Ga4AlP4As in R3m by DFT (PBEsol) => volume per atom 20.7 A^3/atom
In3P2As in Pm by DFT (PBEsol) => volume per atom 26.3 A^3/atom